First-principles data

We ran transition-state theory on r2SCAN+rVV10 on the reaction O-H* + AlMe2(OiPr) → O-AlMe2* + iPrOH (AlMe2(OiPr) = isopropoxodimethylaluminium) at a full inhibitor layer of (dimethylamino)trimethylsilane (bound by SiMe3(NMe2) + H* → SiC3H9* + C2H7N; 2.8 per nm²), less one molecule per cell, on amorphous SiO₂ surface bearing 4.1 OH groups per nm² (A = 1.45 nm², P = 10 Pa) (remark: not checked against measurements; one patch of a glass that a learned potential made; the slab has a lower form; with estimated vibrations) and found that its −kB d ln k_des/d(1/T) of the gaseous product at 250 °C is 0.56 eV, its log10 of the prefactor of desorption of the gaseous product in s⁻¹ at 250 °C is 17.0 and its lg(k_des/s⁻¹) for gaseous product desorption, T = 250 °C is 11.6.

We ran transition-state theory on HSE06-D3(BJ)//r2SCAN+rVV10 on the reaction O-H* + Hf(MeCp)2Me(OMe) → O-Hf(MeCp)2(OMe)* + CH4 (Hf(MeCp)2Me(OMe) = methoxo(methyl)bis(methylcyclopentadienyl)hafnium) on amorphous Al2O3 with 7.2 OH per nm² (2.22 nm² cell, gas at 10 Pa) (remark: not checked against measurements; one patch of a glass that a learned potential made; the slab has a lower form) and found that its −kB d ln k_des/d(1/T) of the gaseous product at 250 °C is 0.17 eV and its lg(k_des/s⁻¹) for gaseous product desorption, T = 250 °C is 11.9.

We ran transition-state theory on HSE06-D3(BJ)//r2SCAN+rVV10 on the reaction O-H* + HfI4 → O-HfI3* + HI at a full inhibitor layer of acetylacetone (enol) (bound by Hacac + OH* → C5H7O2* + H2O; 3.3 per nm²) on amorphous HfO2 with 6.7 OH per nm² (1.19 nm² cell, gas at 10 Pa) (remark: not checked against measurements; a surface atom is drawn up, over an unknown barrier; one patch of a glass that a learned potential made; with estimated vibrations) and found that its −kB d ln k_des/d(1/T) of the gaseous product at 250 °C is 0.46 eV and its lg(k_des/s⁻¹) for gaseous product desorption, T = 250 °C is 11.0.

We ran transition-state theory on optB88-vdW//r2SCAN+rVV10 on the reaction Cl* + BuSH → SBu* + HCl (BuSH = butanethiol) on β-phase Si₃N₄ (0001) facet with areal densities [Cl] = 6.0 nm⁻² and [NH] = 6.0 nm⁻² (A = 1.50 nm², P = 10 Pa) (remark: not checked against measurements) and found that its −kB d ln k_des/d(1/T) of the gaseous product at 250 °C is 0.18 eV and its lg(k_des/s⁻¹) for gaseous product desorption, T = 250 °C is 12.4.

We ran transition-state theory on HSE06-D3(BJ)//r2SCAN+rVV10 on the reaction O-H* + Hf(OiPr)4 → O-Hf(OiPr)3* + iPrOH (Hf(OiPr)4 = tetraisopropoxohafnium) on amorphous TiO₂ surface bearing 4.1 OH groups per nm² (A = 1.46 nm², P = 10 Pa) (remark: not checked against measurements; includes a surface proton's move; one patch of a glass that a learned potential made; the path is probably at a poor site) and found that its −kB d ln k_des/d(1/T) of the gaseous product at 250 °C is 0.90 eV and its lg(k_des/s⁻¹) for gaseous product desorption, T = 250 °C is 9.2.